Calculated properties

HfZrO4 (space group Cmmm), P in an interstitial position (P_i)
functional: DFT (r2SCAN)
distance from the P atom to its nearest neighbour, O (charge +5): 1.55 Å
distance from the P atom to its nearest neighbour, O (charge +3): 1.58 Å
distance from the P atom to its nearest neighbour, O (charge -1): 1.86 Å
distance from the P atom to its nearest neighbour, Hf (charge -3): 2.51 Å
distance from the P atom to its nearest neighbour, Hf (charge -4): 2.49 Å
distance from the P atom to its nearest neighbour, Hf (charge -5): 2.46 Å

anatase TiO2, P-for-Ti substitution (P_Ti)
functional: DD-RSH-CAM
distance from the P atom to its nearest neighbour, O (charge +1): 1.69 Å
displacement of the P atom from the lattice site (charge +1): 0.00 Å
distance from the P atom to its nearest neighbour, O (charge 0): 1.69 Å
displacement of the P atom from the lattice site (charge 0): 0.01 Å